Calculated properties

Within DD-r²SCAN, Sc(Hf) in monoclinic hafnium dioxide [P2_1/c, no. 14] (net spin 2 μB at charge +1 and 1 μB at charge 0) (remark: the same atoms are lower as another defect; such values missed their lab check) is found to have a vertical emission energy for recombination of a conduction band electron with the defect in charge state +1 of 4.51 eV.